Computed values

When MoO2Cl2 adsorbed on a full inhibitor layer of 1,2-ethanedithiol (bound by ethanedithiol → C2H5S2* + ½ H2; 3.4 per nm²) on bare TiN(100) (1.78 nm² cell) is calculated with transition-state theory on r2SCAN+rVV10 (remark: not checked against measurements; the inhibitors move aside, over an unknown barrier; the reference layer relaxed to a lower form; with estimated vibrations), the Arrhenius parameter Ea of molecular desorption at 400 °C is 2.20 eV, the log10 of the pre-exponential factor for molecular desorption in s⁻¹ at 400 °C is 19.1, the lg(k_des/s⁻¹), molecular desorption, T = 250 °C is -2.2, the lg(k_des/s⁻¹), molecular desorption, T = 400 °C is 2.6 and the lg(k_des/s⁻¹), molecular desorption, T = 550 °C is 5.6. When tricarbonyl(trimethylenemethane)ruthenium adsorbed on α-cristobalite SiO2(101) with 4.9 NH2 per nm² (1.63 nm² cell) is calculated with transition-state theory on ωB97M-V//r2SCAN+rVV10 (remark: not checked against measurements; the slab has a lower form; the surface is metastable, as it has a lower form), the Arrhenius parameter Ea of molecular desorption at 250 °C is 0.48 eV, the lg(k_des/s⁻¹), molecular desorption, T = 150 °C is 11.1, the lg(k_des/s⁻¹), molecular desorption, T = 250 °C is 12.3 and the lg(k_des/s⁻¹), molecular desorption, T = 350 °C is 13.0. When bis(ethylcyclopentadienyl)ruthenium adsorbed on a full inhibitor layer of (3-aminopropyl)triethoxysilane (bound by APTES → SiC9H22NO3* + ½ H2; 1.3 per nm²), less one molecule per cell, on pristine Ru(0001) (1.57 nm² cell) is calculated with transition-state theory on optB88-vdW//r2SCAN+rVV10 (remark: not checked against measurements; with estimated vibrations), the Arrhenius parameter Ea of molecular desorption at 250 °C is 1.68 eV, the lg(k_des/s⁻¹), molecular desorption, T = 150 °C is -1.6, the lg(k_des/s⁻¹), molecular desorption, T = 250 °C is 2.3 and the lg(k_des/s⁻¹), molecular desorption, T = 350 °C is 4.9. When Mo(C6H6)2 adsorbed on a full inhibitor layer of acetylacetone (enol) (bound by Hacac + NH2* → C5H7O2* + NH3; 3.4 per nm²) on non-crystalline Si3N4 with 4.3 surface NH2 and 4.3 surface NH per square nanometer (1.16 nm² cell) is calculated with transition-state theory on r2SCAN+rVV10 (remark: not checked against measurements; a structure isn't fully relaxed; one patch of a glass that a learned potential made; the slab has a lower form; with estimated vibrations), the Arrhenius parameter Ea of molecular desorption at 250 °C is 0.51 eV, the log10 of the pre-exponential factor for molecular desorption in s⁻¹ at 250 °C is 16.4, the lg(k_des/s⁻¹), molecular desorption, T = 150 °C is 10.3, the lg(k_des/s⁻¹), molecular desorption, T = 250 °C is 11.5 and the lg(k_des/s⁻¹), molecular desorption, T = 350 °C is 12.3. We ran transition-state theory on rev-vdW-DF2//r2SCAN+rVV10 on methoxo(methyl)bis(methylcyclopentadienyl)hafnium adsorbed on amorphous InGaZnO4 with 6.9 OH/nm² (1.16 nm² cell) (remark: not checked against measurements; one patch of a glass that a learned potential made; the slab has a lower form) and found that its Arrhenius parameter Ea of molecular desorption at 250 °C is 1.21 eV, its lg(k_des/s⁻¹), molecular desorption, T = 150 °C is 7.7, its lg(k_des/s⁻¹), molecular desorption, T = 250 °C is 10.5 and its lg(k_des/s⁻¹), molecular desorption, T = 350 °C is 12.3. When HfCl4 adsorbed on a full inhibitor layer of (dimethylamino)trimethylsilane (bound by SiMe3(NMe2) → SiMe3(NMe2)*; 0.9 per nm²) on amorphous Al2O3 with 7.2 F per nm² (1.11 nm² cell) is calculated with transition-state theory on optB88-vdW//r2SCAN+rVV10 (remark: not checked against measurements; one patch of a glass that a learned potential made; the slab has a lower form; with estimated vibrations), the Arrhenius parameter Ea of molecular desorption at 250 °C is 1.35 eV, the lg(k_des/s⁻¹), molecular desorption, T = 150 °C is 1.5, the lg(k_des/s⁻¹), molecular desorption, T = 250 °C is 4.6 and the lg(k_des/s⁻¹), molecular desorption, T = 350 °C is 6.7. We ran transition-state theory on optB88-vdW//r2SCAN+rVV10 on MoCl5 adsorbed on a full inhibitor layer of aniline (bound by aniline → aniline*; 1.3 per nm²), less one molecule per cell, on bare Ir(111) (1.59 nm² cell) (remark: not checked against measurements; with estimated vibrations) and found that its Arrhenius parameter Ea of molecular desorption at 400 °C is 3.53 eV, its lg(k_des/s⁻¹), molecular desorption, T = 250 °C is -14.9, its lg(k_des/s⁻¹), molecular desorption, T = 400 °C is -7.3 and its lg(k_des/s⁻¹), molecular desorption, T = 550 °C is -2.5. When H2O adsorbed on a full inhibitor layer of acetic acid (bound by AcOH + OH* → C2H3O2* + H2O; 4.1 per nm²) on model native oxide of Mo: a-MoO3, 4.1 OH nm⁻² (1.46 nm² cell) is calculated with transition-state theory on optB88-vdW//r2SCAN+rVV10 (remark: r2SCAN+rVV10 missed its lab check on layers' densities and losses; one patch of a glass that a learned potential made), the Arrhenius parameter Ea of molecular desorption at 250 °C is 0.31 eV, the lg(k_des/s⁻¹), molecular desorption, T = 150 °C is 11.4, the lg(k_des/s⁻¹), molecular desorption, T = 250 °C is 12.1, the lg(k_des/s⁻¹), molecular desorption, T = 350 °C is 12.5 and the lg(k_des/s⁻¹), molecular desorption, T = 450 °C is 12.9. We ran transition-state theory on rev-vdW-DF2//r2SCAN+rVV10 on bis(ethylcyclopentadienyl)ruthenium adsorbed on a full inhibitor layer of trimethoxy(propyl)silane (bound by Si(nPr)(OMe)3 → SiC6H15O3* + ½ H2; 1.4 per nm²), less one molecule per cell, on bare Co(0001) (1.47 nm² cell) (remark: not checked against measurements; with estimated vibrations) and found that its Arrhenius parameter Ea of molecular desorption at 250 °C is 1.12 eV, its lg(k_des/s⁻¹), molecular desorption, T = 150 °C is 4.8, its lg(k_des/s⁻¹), molecular desorption, T = 250 °C is 7.4 and its lg(k_des/s⁻¹), molecular desorption, T = 350 °C is 9.1. We ran transition-state theory on rev-vdW-DF2//r2SCAN+rVV10 on MoCl5 adsorbed on a full inhibitor layer of aniline (bound by aniline → C6H6N* + ½ H2; 3.7 per nm²) on pristine Cu(110) (1.08 nm² cell) (remark: not checked against measurements; each molecule is taken to wait as the bound ion; it binds more strongly between the inhibitors; the adsorbed precursor is ionized, so this holds only at about one per cell; with estimated vibrations) and found that its Arrhenius parameter Ea of molecular desorption at 400 °C is 1.02 eV, its lg(k_des/s⁻¹), molecular desorption, T = 250 °C is 7.0, its lg(k_des/s⁻¹), molecular desorption, T = 400 °C is 9.2 and its lg(k_des/s⁻¹), molecular desorption, T = 550 °C is 10.6. We ran transition-state theory on HSE06-D3(BJ)//r2SCAN+rVV10 on Si2H6 adsorbed on bare Ge(100), with buckled dimers (p(2×2)) (1.28 nm² cell) (remark: not checked against measurements) and found that its Arrhenius parameter Ea of molecular desorption at 250 °C is 0.65 eV, its lg(k_des/s⁻¹), molecular desorption, T = 150 °C is 7.8, its lg(k_des/s⁻¹), molecular desorption, T = 250 °C is 9.3, its lg(k_des/s⁻¹), molecular desorption, T = 350 °C is 10.3 and its lg(k_des/s⁻¹), molecular desorption, T = 450 °C is 11.0. We ran transition-state theory on optB88-vdW//r2SCAN+rVV10 on trichloro(cyclopentadienyl)hafnium adsorbed on a full inhibitor layer of aniline (bound by aniline → C6H6N* + ½ H2; 2.7 per nm²), less one molecule per cell, on pristine W(110) (1.48 nm² cell) (remark: not checked against measurements; with estimated vibrations) and found that its Arrhenius parameter Ea of molecular desorption at 250 °C is 1.43 eV, its lg(k_des/s⁻¹), molecular desorption, T = 150 °C is 1.6, its lg(k_des/s⁻¹), molecular desorption, T = 250 °C is 4.9 and its lg(k_des/s⁻¹), molecular desorption, T = 350 °C is 7.1. We ran transition-state theory on r2SCAN+rVV10 on trimethoxy(propyl)silane adsorbed on wurtzite-structure (B4) CoO(0001) with 5.7 bridging OH per nm², standing in for the native oxide of cobalt (1.40 nm² cell) (remark: not checked against measurements; includes a rearrangement of the surface) and found that its Arrhenius parameter Ea of molecular desorption at 250 °C is 1.42 eV, its log10 of the pre-exponential factor for molecular desorption in s⁻¹ at 250 °C is 22.5, its lg(k_des/s⁻¹), molecular desorption, T = 150 °C is 5.6, its lg(k_des/s⁻¹), molecular desorption, T = 250 °C is 8.8, its lg(k_des/s⁻¹), molecular desorption, T = 350 °C is 11.0 and its lg(k_des/s⁻¹), molecular desorption, T = 450 °C is 12.6. When H2 adsorbed on native W oxide modelled as amorphous WO3 at an OH density of 4.1 nm⁻², after the reaction O-H* + MoOCl4 → O-MoOCl3* + HCl (1.46 nm² cell) is calculated with transition-state theory on optB88-vdW//r2SCAN+rVV10 (remark: not checked against measurements; one patch of a glass that a learned potential made; the precursor's own reaction is doubtful; the reference surface relaxed to a lower form), the Arrhenius parameter Ea of molecular desorption at 250 °C is 0.05 eV, the lg(k_des/s⁻¹), molecular desorption, T = 150 °C is 12.3, the lg(k_des/s⁻¹), molecular desorption, T = 250 °C is 12.4, the lg(k_des/s⁻¹), molecular desorption, T = 350 °C is 12.5 and the lg(k_des/s⁻¹), molecular desorption, T = 450 °C is 12.5. We ran transition-state theory on r2SCAN+rVV10 on bis(acetylacetonato)dioxomolybdenum adsorbed on H-passivated Si(100)-2×1 with each dimer atom bonded to one H (2.36 nm² cell) (remark: not checked against measurements) and found that its Arrhenius parameter Ea of molecular desorption at 250 °C is 0.68 eV, its log10 of the pre-exponential factor for molecular desorption in s⁻¹ at 250 °C is 17.8, its lg(k_des/s⁻¹), molecular desorption, T = 150 °C is 9.7, its lg(k_des/s⁻¹), molecular desorption, T = 250 °C is 11.3, its lg(k_des/s⁻¹), molecular desorption, T = 350 °C is 12.3 and its lg(k_des/s⁻¹), molecular desorption, T = 450 °C is 13.0. When (cyclopentadienyl)indium adsorbed on amorphous HfO2 with 6.7 OH per nm² (1.19 nm² cell) is calculated with transition-state theory on optB88-vdW//r2SCAN+rVV10 (remark: not checked against measurements; one patch of a glass that a learned potential made), the Arrhenius parameter Ea of molecular desorption at 250 °C is 0.83 eV, the lg(k_des/s⁻¹), molecular desorption, T = 150 °C is 6.0, the lg(k_des/s⁻¹), molecular desorption, T = 250 °C is 7.9, the lg(k_des/s⁻¹), molecular desorption, T = 350 °C is 9.2 and the lg(k_des/s⁻¹), molecular desorption, T = 450 °C is 10.1. We ran transition-state theory on optB88-vdW//r2SCAN+rVV10 on bis(ethylcyclopentadienyl)ruthenium adsorbed on a full inhibitor layer of (dimethylamino)trimethylsilane (bound by SiMe3(NMe2) → SiC5H14N* + ½ H2; 2.0 per nm²), less one molecule per cell, on bare W2N(001) with the tetragonal β-Mo2N structure (1.46 nm² cell) (remark: not checked against measurements; its electronic state is in doubt; the slab has a lower form; with estimated vibrations) and found that its Arrhenius parameter Ea of molecular desorption at 250 °C is 1.12 eV, its lg(k_des/s⁻¹), molecular desorption, T = 150 °C is 6.2, its lg(k_des/s⁻¹), molecular desorption, T = 250 °C is 8.8 and its lg(k_des/s⁻¹), molecular desorption, T = 350 °C is 10.5. We ran transition-state theory on r2SCAN+rVV10 on MoO2Cl2 adsorbed on a full inhibitor layer of aniline (bound by aniline → C6H6N* + H*; 2.7 per nm²), less one molecule per cell, on bare NiSi(010), in the setting Pnma, whose b is the shortest axis (1.13 nm² cell) (remark: not checked against measurements; the slab has a lower form; with estimated vibrations) and found that its Arrhenius parameter Ea of molecular desorption at 400 °C is 2.88 eV, its log10 of the pre-exponential factor for molecular desorption in s⁻¹ at 400 °C is 18.2, its lg(k_des/s⁻¹), molecular desorption, T = 250 °C is -9.6, its lg(k_des/s⁻¹), molecular desorption, T = 400 °C is -3.4 and its lg(k_des/s⁻¹), molecular desorption, T = 550 °C is 0.6. We ran transition-state theory on optB88-vdW//r2SCAN+rVV10 on H2O adsorbed on a full inhibitor layer of acetylacetone (enol) (bound by Hacac + OH* → C5H7O2* + H2O; 2.5 per nm²) on non-crystalline RuO2 skin on Ru(0001) carrying 3.8 OH groups per nm² (native oxide of ruthenium, modelled) (1.57 nm² cell) (remark: r2SCAN+rVV10 missed its lab check on layers' densities and losses; its electronic state is in doubt; one patch of a glass that a learned potential made) and found that its Arrhenius parameter Ea of molecular desorption at 250 °C is 0.96 eV, its lg(k_des/s⁻¹), molecular desorption, T = 150 °C is 5.6, its lg(k_des/s⁻¹), molecular desorption, T = 250 °C is 7.8, its lg(k_des/s⁻¹), molecular desorption, T = 350 °C is 9.3 and its lg(k_des/s⁻¹), molecular desorption, T = 450 °C is 10.3. When (cyclopentadienyl)tris(dimethylamido)hafnium adsorbed on TiC(100) (clean surface) (1.21 nm² cell) is calculated with transition-state theory on rev-vdW-DF2//r2SCAN+rVV10 (remark: not checked against measurements), the Arrhenius parameter Ea of molecular desorption at 250 °C is 1.21 eV, the lg(k_des/s⁻¹), molecular desorption, T = 150 °C is 8.6 and the lg(k_des/s⁻¹), molecular desorption, T = 250 °C is 11.4. We ran transition-state theory on r2SCAN+rVV10 on MoCl5 adsorbed on a full inhibitor layer of hexanethiol (bound by HexSH → C6H13S* + ½ H2; 5.9 per nm²) on pristine Mo(110) (1.54 nm² cell) (remark: not checked against measurements; each molecule is taken to wait as the bound ion; the adsorbed precursor is ionized, so this holds only at about one per cell; with estimated vibrations) and found that its Arrhenius parameter Ea of molecular desorption at 400 °C is 1.32 eV, its log10 of the pre-exponential factor for molecular desorption in s⁻¹ at 400 °C is 16.8, its lg(k_des/s⁻¹), molecular desorption, T = 250 °C is 4.1, its lg(k_des/s⁻¹), molecular desorption, T = 400 °C is 7.0 and its lg(k_des/s⁻¹), molecular desorption, T = 550 °C is 8.8. When tetrakis(tert-butoxo)hafnium adsorbed on OH-passivated 4H-SiC(0001) (one Si–OH bond per topmost Si) (1.80 nm² cell) is calculated with transition-state theory on HSE06-D3(BJ)//r2SCAN+rVV10 (remark: not checked against measurements; on the hexagonally stacked one of this polytype's two terraces), the Arrhenius parameter Ea of molecular desorption at 250 °C is 0.78 eV, the lg(k_des/s⁻¹), molecular desorption, T = 150 °C is 10.1, the lg(k_des/s⁻¹), molecular desorption, T = 250 °C is 11.9 and the lg(k_des/s⁻¹), molecular desorption, T = 350 °C is 13.0. When MoCl5 adsorbed on a full inhibitor layer of butanethiol (bound by BuSH → C4H9S* + ½ H2; 6.5 per nm²) on NiAl(110) (clean surface) (0.92 nm² cell) is calculated with transition-state theory on rev-vdW-DF2//r2SCAN+rVV10 (remark: not checked against measurements; the adsorbed precursor is ionized, so this holds only at about one per cell; with estimated vibrations), the Arrhenius parameter Ea of molecular desorption at 400 °C is 0.90 eV, the lg(k_des/s⁻¹), molecular desorption, T = 250 °C is 8.2, the lg(k_des/s⁻¹), molecular desorption, T = 400 °C is 10.1 and the lg(k_des/s⁻¹), molecular desorption, T = 550 °C is 11.3. We ran transition-state theory on rev-vdW-DF2//r2SCAN+rVV10 on (benzene)(1,3-cyclohexadiene)ruthenium adsorbed on clean distorted cubic-phase TaN(100) (1.54 nm² cell) (remark: not checked against measurements; a structure isn't fully relaxed; crowded by its periodic images; its electronic state is in doubt; the adsorbed molecule has a nearly broken bond; the ideal slab's distortion is peculiar to this cell) and found that its Arrhenius parameter Ea of molecular desorption at 250 °C is 2.76 eV, its lg(k_des/s⁻¹), molecular desorption, T = 150 °C is -12.9, its lg(k_des/s⁻¹), molecular desorption, T = 250 °C is -6.5, its lg(k_des/s⁻¹), molecular desorption, T = 350 °C is -2.3 and its lg(k_des/s⁻¹), molecular desorption, T = 450 °C is 0.8.